Calculations on CsLiTe (Pnma) with PBEsol yield a θD^el of 132.6 K.